Computed values

amorphous SiO$_{2}$ film with Mo(110) top and bottom electrodes and 1.8 × 10¹⁴ cm⁻² of extra oxygen, model's only Mo atom bonded to nine Mo and two O in the electrode in a stack | PBEsol on r²SCAN geometries (remark: atoms' shifts narrowly missed their lab check; one small model of the interface; the stack has a lower, rebuilt form) | Mo 3d binding-energy shift without final-state screening, taking the mean line inside the electrode as zero 0.44 eV
4H-SiC, Cu dopant on a Si site, 4H polytype, charge -1, spin 1, on the hexagonal site of Si, about C3v symmetry, nucleus: Si with 4 C at 1.84 to 1.90 Å, 3.14 Å from the atom with the most spin, mean of 3 alike | PBEsol on HSE06 geometries (remark: not fully relaxed; the isotropic part lacks core polarization) | ²⁹Si isotropic hf coupling (A$_{xx}$ + A$_{yy}$ + A$_{zz}$)/3 6.62 MHz | anisotropic ²⁹Si hyperfine constant b (A∥ = a + 2b) 0.15 MHz
amorphous In-Ga oxide (In:Ga = 1:2), O atom (bonded to 1 In and 2 Ga; 2.29 Å from the defect) at an O vacancy (charge 0; the missing O was bonded to 1 In and 3 Ga; nearest metals In at 1.8 Å, Ga at 1.9 Å, Ga at 2.3 Å, Ga at 2.3 Å and Ga at 3.2 Å) | DFT-r2SCAN (remark: not checked against measurements; a learned potential made the glass; with the core hole its sign may differ) | initial-state O 1s core-level binding energy shift relative to the O average in the defect-free film 0.86 eV | O 1s BE shift (initial state only, same atom, defective minus pristine) 0.45 eV
zvyagintsevite (Pd$_{3}$Pb) | RPBE + Boltzmann transport with electron-phonon scattering (remark: the same calculation in r2SCAN missed its lab check on Hall coefficients for a constant mean free path) | initial slope dρ_H/dB of the ordinary Hall resistivity at 295 K (negative if electron-like) 28.8 ×10⁻¹⁰ m³/C | lattice-scattering-limited Hall mobility at 295 K 94 cm²/Vs
normal-density amorphous SiO$_{2}$ generated by bond switching, reaction Si-O + NH3 → Si-NH2 + H-O of one molecule with one Si-O bond, one bond chosen as representative, 1.61 Å long, coordination 4 O at the attacked Si and 2 Si at the leaving O, angle at that O 146° | PBE0-D3(BJ) on r²SCAN+rVV10 geometries (remark: not checked against measurements; the glass is a bond-switching model; other bonds change too) | ΔE(free molecule + empty glass → pre-reaction complex) -0.09 eV
monoclinic (P21/c) ZrO2 with Sr on 3.12% of the cation sites and Mo on 3.12% of the cation sites, stress-free, one quasi-random Zr30SrMoO64 cell | DFT-HSE06 (remark: not checked against measurements) | mean optical dielectric constant 4.56
alpha-Al2O3 (space group R-3c), P on Al's site, charge -4, atom: P with 2 O at 1.81 to 2.05 Å and 2 Al at 2.23 to 2.27 Å, part of the defect | HSE06 ΔSCF on r²SCAN geometries (remark: such values missed their lab check, which had only other elements) | P 2p core-level binding energy shift relative to substitutional P on the Al site in charge state +2 -11.00 eV
amorphous Si$_{3}$N$_{4}$ with 4.3×10¹⁴ cm⁻² NH$_{2}$ and 4.3×10¹⁴ cm⁻² NH, reaction NH2* + FC6H4NH2 → C6H5FN* + NH3, 1.16 nm² surface unit cell | r²SCAN+rVV10 (remark: this method missed its lab check on barriers; its edge-sharing tetrahedra may be unusually reactive; one patch of a glass that a learned potential made; the adsorbed and transition states count from slightly different forms of the surface; the slab has a lower form) | transition-state energy relative to the adsorbed state 1.82 eV